DFT results

amorphous SiBCN with 8% H (modelled as Si28B24N54C8H10), reaction Si-C + NH3 → Si-NH2 + H-C of one molecule with one Si-C bond, mean over 3 typical bonds
functional: r2SCAN+rVV10
remark: this method missed its lab check on reaction energies; the glass is a bond-switching model; this glass's gap and easiest reactions may be those of defects; many such bonds gave no path; at some sites the attacked bond doesn't fully break
reaction energy (from the free gas and the empty glass, negative if favourable): 3.11 eV

bare copper(111), reaction [C2H4]H* + RuO4 → [C2H4]ORuO2(OH)* at a full inhibitor layer of iodoethane (bound by EtI → C2H5* + I*; 2.7 per nm²), 1.48 nm² cell
functional: r2SCAN+rVV10
remark: not checked against measurements
reaction energy (from the separated reactants to the adsorbed products): -3.24 eV

adsorbate-free Nb(110), etch step ClF3(g) → Cl (on 3 Nb) + 3 F (each on 3 Nb) (ClF3 breaking its Cl-F bond), 1.23 nm² cell
functional: r2SCAN+rVV10
remark: not checked against measurements
reaction energy (from the separated reactants to the product): -16.20 eV

CH₃CH₂C(a) → CH₃CHC(a) + H(a) on the Al-terminated (100) face of RuAl
functional: rev-vdW-DF2
remark: not checked against measurements
reaction energy (each species adsorbed separately): 0.09 eV

β-Si₃N₄ (0001) slab with 6.0 surface NH₂ and 6.0 surface NH per square nanometer, etch step F2(g) → 2 F (near the surface, with no covalent bond to it), with none of the surface's bonds parted (the first reaction of F2 near the Si-N back bond of (*N)2SiF2; once the site has reacted with 1 HF; the site also has a dative bond to *NH2), 1.50 nm² cell
functional: r2SCAN+rVV10
remark: not checked against measurements; its electronic state is in doubt
reaction energy (from the separated reactants to the product): -1.51 eV

RhCl(PF₃)* dissociation to Rh(PF₃)* + Cl* at the (211) surface of rhodium
functional: optB88-vdW//rev-vdW-DF2
remark: this method puts whole depositions too far uphill
reaction energy (each species adsorbed separately): -0.18 eV

bare ruthenium(0001), reaction [C2H5O]* + HfCp(NMe2)3 → NMe2* + [C2H5O]Hf(C5H5)(NMe2)2 (HfCp(NMe2)3 = (cyclopentadienyl)tris(dimethylamido)hafnium) at a full inhibitor layer of ethanol (bound by EtOH → C2H5O* + ½ H2; 5.7 per nm²), less one molecule per cell,, 1.57 nm² cell
functional: optB88-vdW//r2SCAN+rVV10
remark: not checked against measurements; the separated products may be too high
reaction energy (from the separated reactants to the separated products): 0.29 eV

cyclo[C(CHCH₃)CHCHCHCH]_ads → cyclo[C(CHCH₂)CHCHCHCH]_ads + H_ads at the Al/Ir-terminated IrAl(110) surface
functional: RPBE//rev-vdW-DF2
remark: not checked against measurements
reaction energy (each species adsorbed separately): -0.15 eV